Simulation summary

PBE predicts that a (001)-oriented surface of α-VSr2O4 (12.8 Å thick) has a D(E) averaged from about 0.2 eV below to about 0.2 eV above E_F of 0.372 states/eV per atom, a degree of spin polarisation around E_F of 84.29 % and a maximum spin magnetic moment on a single atom of 0.587 μB. rSCAN predicts that the (001) surface of W3Ge2Si4 (C2/m) (13.5 Å film) has a D(E) averaged from about 0.2 eV below to about 0.2 eV above E_F of 0.416 states/eV per atom. PBE+D3(BJ) gives a sheet of WReS4 (Cm) (1 layer) a D(E) averaged from about 0.2 eV below to about 0.2 eV above E_F of 0.485 states/eV per atom. PBEsol gives a (11-20) film of HfSn (about 8 Å thick, with Li for the outermost Hf) a D(E) averaged from about 0.2 eV below to about 0.2 eV above E_F of 0.666 states/eV per atom. LDA predicts that a (110) slab of W (around 11 angstroms thick, outermost tungsten swapped out for tantalum) has a D(E) averaged from about 0.2 eV below to about 0.2 eV above E_F of 0.597 states/eV per atom. PW91 gives a (10-10)-oriented surface of hexagonal molybdenum carbide (MoC) (P6_3/mmc) (7.5 Å thick) a D(E) averaged from about 0.2 eV below to about 0.2 eV above E_F of 0.417 states/eV per atom. PBEsol gives a (010)-oriented surface of orthorhombic tungsten phosphide (WP2) (Cmc2_1) (5.6 Å thick) a D(E) averaged from about 0.2 eV below to about 0.2 eV above E_F of 0.799 states/eV per atom. PBEsol gives a (001)-oriented surface of monoclinic ordered TiGe0.5Si1.5 (P2/c) (8.6 Å thick) a D(E) averaged from about 0.2 eV below to about 0.2 eV above E_F of 0.677 states/eV per atom. r2SCAN gives a (100)-oriented surface of tetragonal Ni2LuB2C (I4/mmm) (5.1 Å thick) a D(E) averaged from about 0.2 eV below to about 0.2 eV above E_F of 0.470 states/eV per atom. vdW-DF-cx gives a (001)-oriented surface of fcc Pd (5.9 Å thick) a D(E) averaged from about 0.2 eV below to about 0.2 eV above E_F of 2.233 states/eV per atom. PBEsol gives a (001)-oriented surface of orthorhombic ruthenium silicide (Ru2Si) (Pnma) (3.7 Å thick) a D(E) averaged from about 0.2 eV below to about 0.2 eV above E_F of 0.845 states/eV per atom. r2SCAN predicts that a (010)-oriented surface of FeB-type LaSi (7.9 Å thick) has a D(E) averaged from about 0.2 eV below to about 0.2 eV above E_F of 0.609 states/eV per atom. PBEsol gives a (0001)-oriented surface of corundum-type Ti2O3 (R-3c) (4.6 Å thick) a D(E) averaged from about 0.2 eV below to about 0.2 eV above E_F of 0.618 states/eV per atom. LDA predicts that orthorhombic ordered Zr0.5Ti0.5Si (Pmn2_1) has a D(E) averaged from about 0.2 eV below to about 0.2 eV above E_F of 0.296 states/eV per atom. PBE+D3(BJ) gives a sheet of TaWS2Se2 (Pm) (1 layer) a D(E) averaged from about 0.2 eV below to about 0.2 eV above E_F of 0.501 states/eV per atom. r2SCAN predicts that orthorhombic palladium nickel germanide (PdNiGe2) (Pmn2_1) has a D(E) averaged from about 0.2 eV below to about 0.2 eV above E_F of 0.310 states/eV per atom.